| formula | case | functional | remark | result |
|---|---|---|---|---|
| N on O's site near the interface of amorphous HfO2 on amorphous InGa3Zn2O8 | 1.1 Å into the amorphous HfO2 from interface 1, at a site bonded to 3 Hf | HSE06 | one site in one model | spin-only total magnetic moment of the supercell, charge state 0 1 μB; length of the shortest bond formed by the N atom, with Hf, charge state 0 2.091 Å; net atomic charge on the N atom from IAO population analysis, charge state 0 -0.68 e; Hirshfeld spin moment of the N atom carrying the most spin, charge state 0 0.74 μB |
| Ga_Si near the Si₃N₄/GaN polar-face interfaces | 1.7 Å into the amorphous Si3N4 from interface 1, the Ga face, (0001), of GaN against Si3N4, at a site bonded to 4 N | HSE06 | one site in one model | spin-only total magnetic moment of the supercell, charge state 0 1 μB; length of the shortest bond formed by the Ga atom, with N, charge state 0 1.871 Å; net atomic charge on the Ga atom from IAO population analysis, charge state 0 0.88 e; Hirshfeld spin moment of the N atom carrying the most spin, charge state 0 0.58 μB |
| Ni on Mo's site beside a vacancy of S in free-standing monolayer 2H-MoS2 | - | HSE06 | such sites, shapes and spins missed their lab check | total magnetic moment (spin only) in charge state +1 1 μB; separation between the Ni atom and its closest neighbour, S, for q = +1 2.21 Å; Q_B(Ni) at q = +1 0.50 e; total magnetic moment (spin only) in charge state 0 0.0 μB; separation between the Ni atom and its closest neighbour, S, for q = 0 2.20 Å; Q_B(Ni) at q = 0 0.52 e |
| O vacancy with added H near the interface of SiO₂ on the polar faces of GaN | 1.2 Å into the amorphous SiO2 from interface 1, the Ga face, (0001), of GaN against SiO2 | HSE06 | one site in one model; the passivant doesn't stay bonded at the defect | spin-only total magnetic moment of the supercell, charge state +3 0.00 μB; length of the shortest bond formed by the H atom, with O, charge state +3 0.974 Å; net atomic charge on the H atom from IAO population analysis, charge state +3 0.42 e |
| one Cl atom on free-standing monolayer 1H-WS₂ lacking two S atoms, one from each face and as near each other as possible | at the transition state for passing through | RPBE-D3(0) on r²SCAN+rVV10 geometries | bonds of the sheet break open | total magnetic moment 1 μB; max. antiparallel local moment (PAW sphere, absolute value) 0.24 μB; maximum atomic magnetic moment, absolute value integrated over the PAW sphere 0.47 μB |
| N_O point defect close to the interface of amorphous Al₂O₃ on amorphous InGa₃Zn₂O₈ | 2.5 Å into the amorphous InGa3Zn2O8 from interface 1, at a site bonded to 2 Ga + 2 Zn | HSE06 | one site in one model | spin-only total magnetic moment of the supercell, charge state -1 0.00 μB; length of the shortest bond formed by the N atom, with Ga, charge state -1 1.840 Å; net atomic charge on the N atom from IAO population analysis, charge state -1 -1.25 e |
| an O vacancy with added Cl near the interface of orthorhombic HfO2(100) on amorphous SiO2 | 0.7 Å into the orthorhombic HfO2 from interface 1 | HSE06 | one site in one model | spin-only total magnetic moment of the supercell, charge state 0 1 μB; length of the shortest bond formed by the Cl atom, with Hf, charge state 0 2.413 Å; net atomic charge on the Cl atom from IAO population analysis, charge state 0 -0.15 e; Hirshfeld spin moment of the Hf atom carrying the most spin, charge state 0 0.30 μB |
| an Al vacancy near the interface of SiO2 on the polar faces of Al0.25Ga0.75N | 3.1 Å into the Al0.25Ga0.75N from interface 1, the metal face, (0001), of Al0.25Ga0.75N against SiO2, at a site bonded to 4 N | HSE06 | one site in one model; the defect moves or rebonds away from this site | spin-only total magnetic moment of the supercell, charge state +4 1 μB; minimum N–N distance across the vacancy (q = +4) 1.26 Å; Hirshfeld spin moment of the N atom carrying the most spin, charge state +4 0.81 μB |
| interstitial O defect in the near-interface region of an Al₂O₃/4H-SiC(0001) stack | 0.4 Å into the amorphous Al2O3 from interface 2, the C face, (000-1), of 4H-SiC against Al2O3, bonded to 1 Al + 1 C at charge +1, bonded to 1 Al + 1 C at charge 0 | HSE06 | one site in one model | spin-only total magnetic moment of the supercell, charge state 0 0.00 μB; length of the shortest bond formed by the O atom, with C, charge state 0 1.425 Å; net atomic charge on the O atom from IAO population analysis, charge state 0 -0.68 e |
| H interstitial near the Si(001) interface with HfO₂ | 0.5 Å into the Si from interface 2, the lower (001) face of Si against HfO2, bonded to 1 O at charge +1, bonded to 2 Hf at charge -1 | HSE06 | one site in one model; its depth differs with its charge | spin-only total magnetic moment of the supercell, charge state +1 0.00 μB; length of the shortest bond formed by the H atom, with O, charge state +1 0.961 Å; net atomic charge on the H atom from IAO population analysis, charge state +1 0.40 e |
| single hydrogen atom adsorbed on a suspended BiOCl monolayer | - | HSE06 | the same atoms are lower as another defect; such sites, shapes and spins missed their lab check | total magnetic moment (spin only) in charge state 0 1 μB; distance from the H atom to its nearest Bi (charge 0) 3.94 Å; height of hydrogen above the surface atomic plane of the 2D layer (charge state 0) 2.54 Å; Q_B(H) at q = 0 0.01 e; total magnetic moment (spin only) in charge state -1 0.0 μB; separation between the H atom and its closest neighbour, Bi, for q = -1 1.81 Å |
| H_i near the a-Al₂O₃/bixbyite In₂O₃(001) interface | 1.3 Å into the bixbyite In2O3 from interface 2, bonded to 1 O at charge +1, bonded to 1 In at charge -1 | HSE06 | one site in one model | spin-only total magnetic moment of the supercell, charge state +1 0.00 μB; length of the shortest bond formed by the H atom, with O, charge state +1 0.995 Å; net atomic charge on the H atom from IAO population analysis, charge state +1 0.36 e |
| interstitial H atom near the interface of HfO₂ with GaN(0001) | 1.2 Å into the GaN from interface 1, the Ga face, (0001), of GaN against HfO2, bonded to 1 N at charge +1, bonded to 1 Ga + 1 Hf at charge -1 | HSE06 | one site in one model; its depth differs with its charge | spin-only total magnetic moment of the supercell, charge state -1 0.00 μB; length of the shortest bond formed by the H atom, with Hf, charge state -1 1.948 Å; net atomic charge on the H atom from IAO population analysis, charge state -1 -0.24 e |
| an O vacancy with added NH near the interface of amorphous HfO2 on amorphous In2O3 | 1.0 Å into the amorphous HfO2 from interface 1 | HSE06 | one site in one model; the passivant doesn't stay bonded at the defect; the defect moves or rebonds away from this site; its depth differs with its charge | spin-only total magnetic moment of the supercell, charge state +4 0.00 μB |
| oxygen interstitial close to the amorphous La₂O₃/amorphous SiO₂ interface | 2.7 Å into the amorphous La2O3 from interface 1, bonded to 2 La + 1 O at charge 0, bonded to 3 La + 1 Si at charge -2 | HSE06 | one site in one model | spin-only total magnetic moment of the supercell, charge state 0 0.00 μB; closest-neighbor bond length of the O atom, to another O, charge state 0 1.464 Å; net atomic charge on the O atom from IAO population analysis, charge state 0 -0.43 e |
| a Si dangling bond (backed by two Si and one O) with P in place of the Si near the interface of SiO2 on Si0.75Ge0.25(001) strained to Si | 0.8 Å into the Si0.75Ge0.25 from interface 2 | HSE06 | one site in one model | spin-only total magnetic moment of the supercell, charge state 0 0.00 μB; length of the shortest bond formed by the P atom, with O, charge state 0 1.650 Å; net atomic charge on the P atom from IAO population analysis, charge state 0 0.35 e |
| vacant O site near the amorphous HfO₂/monolayer MoS₂ interface | 5.0 Å into the amorphous HfO2 from interface 2, at a site bonded to 3 Hf | HSE06+D3(BJ) | one site in one model | spin-only total magnetic moment of the supercell, charge state +1 1 μB; minimum Hf–Hf distance across the vacancy (q = +1) 3.56 Å; Hirshfeld spin moment of the Hf atom carrying the most spin, charge state +1 0.28 μB |
| isolated Cl atom on a free-standing pristine graphene sheet | where it lands | HSE06-D3(BJ) on r²SCAN+rVV10 geometries | the spin state depends on the k-mesh | total magnetic moment 0.94 μB |
| an O vacancy near the interface of HfO2/SiO2 on Si(110) | 0.3 Å into the amorphous SiO2 from interface 2, the first interface of SiO2 with HfO2, at a site bonded to 1 Hf + 1 Si | HSE06 | one site in one model | spin-only total magnetic moment of the supercell, charge state +1 1 μB; shortest distance between neighbouring atoms across the vacancy, Si-Hf, charge state +1 4.25 Å; Hirshfeld spin moment of the Hf atom carrying the most spin, charge state +1 0.37 μB |
| Si dangling bond (two C, one N back bonds) with the Si exchanged for Sb, near the nitrided SiO₂–4H-SiC(11-20) interface | 0.7 Å into the 4H-SiC from interface 2 | HSE06 | one site in one model | spin-only total magnetic moment of the supercell, charge state 0 0.00 μB; length of the shortest bond formed by the Sb atom, with N, charge state 0 2.086 Å; net atomic charge on the Sb atom from IAO population analysis, charge state 0 0.97 e |
| V_N–2H complex near the Al₂O₃/GaN(0001) interface | 6.2 Å into the GaN from interface 2, the N face, (000-1), of GaN against Al2O3 | HSE06 | one site in one model; the passivant doesn't stay bonded at the defect | spin-only total magnetic moment of the supercell, charge state +3 0.00 μB |
| interstitial H near the interface of nitrided SiO2 on Si(110) | 9.4 Å into the Si from interface 1, bonded to 2 Si at charge +1, bonded to 1 Si at charge -1 | HSE06 | one site in one model | spin-only total magnetic moment of the supercell, charge state +1 0.00 μB; length of the shortest bond formed by the H atom, with Si, charge state +1 1.598 Å; net atomic charge on the H atom from IAO population analysis, charge state +1 -0.13 e |
| DB_As + H (As back-bonded to 2 Ga and 1 In) near the Al₂O₃/In₀.₅Ga₀.₅As(110) interface | 0.6 Å into the In0.5Ga0.5As from interface 1, the upper (110) face of In0.5Ga0.5As against Al2O3 | HSE06 | one site in one model | spin-only total magnetic moment of the supercell, charge state +2 0.00 μB |
| cobalt atom replacing zirconium in a free-standing 1T-ZrS₂ monolayer | - | HSE06 | such sites, shapes and spins missed their lab check | total magnetic moment (spin only) in charge state -2 3 μB; separation between the Co atom and its closest neighbour, S, for q = -2 2.56 Å; Q_B(Co) at q = -2 1.08 e |